Calculated properties

| compound | symmetry | system | functional | remark | surface energy γ [J/m²] |
|---|---|---|---|---|---|
| Cd3SSeTe(100) surface | No. 44 | 8.9 Å thick film | LAK | doubtful: it includes the strain energy of another functional's geometry | 0.36 |
| L10 MnGa(101) surface | No. 123 | 6.5 Å thick film | DFT-PBEsol | doubtful: it includes the strain energy of another functional's geometry | 1.70 |
| Pt2Si(100) surface | No. 139 | 5.9 Å thick film | PET-OMAD-S (machine-learned potential) | doubtful | 1.64 |
| LaSO(110) surface | No. 64 | 8.1 Å thick film | DFT-PBE | - | 0.82 |